Calculated properties

| crystal | symmetry | system | functional | remark | calculated electronic band gap [eV] |
|---|---|---|---|---|---|
| hexagonal ordered Si0.5Sn0.5 | #186 | - | WC | doubtful: the gap is so narrow that the bands may be crossed or inverted | 0.10 |
| epsilon-Ti2N | P42/mnm | +4.5% shear strain between [110] and [001] | r²SCAN-L | - | 0.00 |
| monoclinic Br4 Ge1 Mn1 | #12 | at the lattice parameters of MnGeCl4 | HSE06 | - | 3.11 |
| cubic Cl6 Cs2 Hg1 Pb1 | #225 | -3.6% axial strain along [111] at fixed cross-section | HSE06 | - | 2.16 |